Computed values

Task: estimate the PBE result for Au1 La1 Te2 (R-3m, no. 166).
Answer: ΔHf -0.78 eV atom⁻¹

Q: What does PBEsol give for Hf3 N8 Si3 (Imm2, no. 44) (remark: doubtful: it includes the strain energy of another functional's geometry)?
A: The ΔHf is -1.23 eV atom⁻¹.

Q: What does PBEsol give for Cd3 Se4 Zn1 (P2₁, no. 4)?
A: The ΔHf is -0.58 eV atom⁻¹.

Q: What does PBEsol give for Ag1 O1 Sb1 Te1 (P3m1, no. 156)?
A: The ΔHf is -0.15 eV atom⁻¹.

Q: What does PBE give for HfSiN2 (P-6m2) (remark: doubtful)?
A: The ΔHf is -0.36 eV atom⁻¹.

Task: estimate the r²SCAN+rVV10 result for S4 Ta1 W1 (P-6m2, no. 187).
Answer: ΔHf -1.10 eV atom⁻¹

Q: What does r²SCAN give for Cr2 N5 Nb3 (C2/m, no. 12) (remark: doubtful: it includes the strain energy of another functional's geometry)?
A: The ΔHf is -0.98 eV atom⁻¹.

Q: What does PBE give for Pb3 S2 Se1 (P3m1, no. 156)?
A: The ΔHf is -0.39 eV atom⁻¹.

Task: estimate the PET-OMAD-S (machine-learned potential) result for Nb1 Te2 (P6₃/mmc, no. 194) (remark: doubtful: it includes the strain energy of another functional's geometry).
Answer: ΔHf -0.45 eV atom⁻¹

Q: What does LDA give for ScV2N2Br (P-6m2) (remark: doubtful: it includes the strain energy of another functional's geometry)?
A: The ΔHf is -1.26 eV atom⁻¹.

Q: What does PBE+U give for I6 Mn1 O18 Tl2 (R-3, no. 148)?
A: The ΔHf is -0.98 eV atom⁻¹.

Q: What does PBEsol give for Fe2CoAl (P4/mmm)?
A: The ΔHf is -0.13 eV atom⁻¹.

Task: estimate the LDA result for B2 C2 Cd3 Ge3 (P-6m2, no. 187) (remark: doubtful: it includes the strain energy of another functional's geometry).
Answer: ΔHf 0.94 eV atom⁻¹

Q: What does PBEsol give for LuTaO4 (Pc)?
A: The ΔHf is -3.29 eV atom⁻¹.

Task: estimate the PBE result for YScAl2P4 (R-3m) (remark: doubtful: it includes the strain energy of another functional's geometry).
Answer: ΔHf -0.92 eV atom⁻¹

Q: What does LDA give for Al1 Au1 I1 N1 (R3m, no. 160) (remark: doubtful: it relaxed to a cell whose proportions differ from the given one's by over 8%)?
A: The ΔHf is -0.46 eV atom⁻¹.

Task: estimate the MACE-MPA-0 (machine-learned potential) result for Al1 Lu1 O3 (Cm, no. 8).
Answer: ΔHf -3.31 eV atom⁻¹

Q: What does r²SCAN give for Be4TeS7 (F-43m)?
A: The ΔHf is -0.52 eV atom⁻¹.

Task: estimate the rSCAN result for Bi2 Ge1 S2 Te2 (I-4m2, no. 119) (remark: doubtful: it includes the strain energy of another functional's geometry).
Answer: ΔHf -0.08 eV atom⁻¹

Task: estimate the SevenNet-0 (machine-learned potential) result for Ni2CoPd (P-6m2).
Answer: ΔHf 0.07 eV atom⁻¹

Task: estimate the PBE+U result for Sr2PrCr3O8 (P4/mmm).
Answer: ΔHf -2.78 eV atom⁻¹

Task: estimate the optB88-vdW result for Co2 Ge3 Pt4 (Amm2, no. 38) (remark: doubtful: it includes the strain energy of another functional's geometry).
Answer: ΔHf -0.22 eV atom⁻¹

Task: estimate the PBEsol result for Ba2 Bi1 O6 Ta1 (Amm2, no. 38).
Answer: ΔHf -2.50 eV atom⁻¹

Task: estimate the PBE result for Heusler Ni₂CuSn.
Answer: ΔHf -0.12 eV atom⁻¹

Q: What does PET-OMat-S (machine-learned potential) give for Fe5 Ni2 Pd2 Pt1 (P4mm, no. 99)?
A: The ΔHf is -0.08 eV atom⁻¹.

Task: estimate the r²SCAN result for Ni1 Si2 Ti1 (P4/mmm, no. 123).
Answer: ΔHf -0.48 eV atom⁻¹

Task: estimate the PET-MAD-S 1.6 (machine-learned potential) result for Cl1 F1 Na2 (P4/mmm, no. 123).
Answer: ΔHf -2.40 eV atom⁻¹

Task: estimate the r²SCAN result for Cu4 In3 Sn1 (Pmm2, no. 25) (remark: doubtful: it includes the strain energy of another functional's geometry).
Answer: ΔHf 0.04 eV atom⁻¹

Task: estimate the WC result for C3 Ge2 Pb1 (P3m1, no. 156) (remark: doubtful: it includes the strain energy of another functional's geometry).
Answer: ΔHf 0.85 eV atom⁻¹

Task: estimate the r²SCAN result for O6 Sb1 Sc1 Zn2 (Fm-3m, no. 225) (remark: doubtful: it includes the strain energy of another functional's geometry).
Answer: ΔHf -1.53 eV atom⁻¹

Q: What does SevenNet-l3i5 (machine-learned potential) give for Ru11Pt (Pmm2)?
A: The ΔHf is 0.01 eV atom⁻¹.

Q: What does LDA give for Al5 As8 In3 (P3m1, no. 156) (remark: doubtful: it includes the strain energy of another functional's geometry)?
A: The ΔHf is -0.36 eV atom⁻¹.